Q: What does r²SCAN+rVV10 give for a ferroelectric Pca2_1 Hf0.5Zr0.5O2(001) film sandwiched between Ti-terminated TiN(111) electrodes under short-circuit conditions (8 cation planes thick, ordered alloy, rock-salt TiN strained to fit the film, single domain, polarization counted from cubic fluorite, with Al in place of all the outermost cations and 1/2 O removed for each outermost cation at its top interface, polarized away from the top interface, planes counted from the interface that the polarization points away from) (remark: not checked against measurements; the film became distorted at an interface)?
A: The polar cation–anion offset (out of plane, cation plane no. 2) is 0.26 Å, the polar cation–anion offset (out of plane, cation plane no. 3) is 0.22 Å, the polar cation–anion offset (out of plane, cation plane no. 4) is 0.24 Å, the polar cation–anion offset (out of plane, cation plane no. 5) is 0.23 Å, the polar cation–anion offset (out of plane, cation plane no. 6) is 0.23 Å and the polar cation–anion offset (out of plane, cation plane no. 7) is 0.16 Å.

Task: estimate the r2SCAN result for hexagonal Hf (hafnium) [P63/mmc] ([2-1-10] tensile deformation with full transverse and shear relaxation).
Answer: transverse strain ε_[0001] under an applied tensile strain of 8.1% -2.5 %, transverse strain ε_[0001] under an applied tensile strain of 8.8% -2.9 % and transverse strain ε_[0001] under an applied tensile strain of 10% -3.5 %

Task: estimate the harmonic transition-state theory on optB88-vdW//rev-vdW-DF2 result for the fragmentation of adsorbed CHNH2 into NH2 and CH adspecies on Al-terminated Ni2Al3(10-11) (remark: the same calculation in rev-vdW-DF2 missed its lab check on barriers).
Answer: 200 °C forward rate constant, log10(k/s⁻¹) 5.3, 300 °C forward rate constant, log10(k/s⁻¹) 6.8, 400 °C forward rate constant, log10(k/s⁻¹) 7.8 and log10 of the reverse rate constant in s⁻¹ at 300 °C, per site at unit coverages -12.4

Q: What does HSE06 on r²SCAN geometries give for a Zn atom (bonded to 4 O at 1.91 to 2.00 Å) in amorphous gallium zinc oxide with an atomic Ga:Zn ratio of 1:2 (defect-free, melt-quenched sample 3) (remark: such values missed their lab check; a learned potential made the glass)?
A: The ⁶⁷Zn quadrupole coupling constant (C_Q) is 15.2 MHz.